When a Ti_Ga center in monoclinic Ga2O3 (octahedrally coordinated Ga site, q = +1) is calculated with r2SCAN, the on-site force constant of Ti (softest direction) is 19.1 eV/Å², the on-site force constant of Ti (intermediate direction) is 22.5 eV/Å² and the on-site force constant of Ti (stiffest direction) is 26.0 eV/Å².
We ran HSE06 on a Ti_Si center in Si (uncharged) (remark: from a small supercell, whose images affect the defect strongly) and found that its on-site force constant of Ti (in any direction) is 11.1 eV/Å².
When a Ti_Ga center in GaP (q = +1) is calculated with HSE06 (remark: from a small supercell, whose images affect the defect strongly), the on-site force constant of Ti (in any direction) is 13.7 eV/Å².